| Crystal | Space group | Functional | Volume [A^3/atom] |
|---|---|---|---|
| Rh5Th2Ge2 | P4/mmm, No. 123 | r2SCAN | 17.9 |